Calculated properties

quartz-type GeO2, nearest-neighbor Al_Ge–H_i pair, charge 0, C1 symmetry, atom: the defect's H, with 1 O as neighbours / r2SCAN / H···O distance to the nearest acceptor that the O–H bond points toward 2.1 Å / R(O···O) to the nearest acceptor faced by the O–H group 3.08 Å / ∠O–H···O (nearest acceptor faced by O–H) 178 degrees